Simulation summary

1. AcSe2 (P21/c, No. 14): r²SCAN+rVV10 shear modulus 34 GPa, Young's modulus 87 GPa
2. Co5LaSi3 (Cmcm, No. 63): r²SCAN shear modulus 64 GPa, Young's modulus 167 GPa
3. NiWSi (Pnma, No. 62): r²SCAN shear modulus 110 GPa, Young's modulus 291 GPa
4. Mg4Zr4Ta2Mo6In2C9 (C2/m): r²SCAN shear modulus 96 GPa, Young's modulus 237 GPa
5. AlRe4Ta3 (I4/mmm, No. 139): r²SCAN shear modulus 127 GPa, Young's modulus 331 GPa
6. Mg2In2Se5 (R3m): r²SCAN+rVV10 shear modulus 18 GPa, Young's modulus 46 GPa
7. potassium trichlorocuprate(I) (K2CuCl3) (Pnma, No. 62): r²SCAN+rVV10 shear modulus 13 GPa, Young's modulus 34 GPa
8. AuTaHfN (P-3m1, No. 164): r²SCAN shear modulus 65 GPa, Young's modulus 177 GPa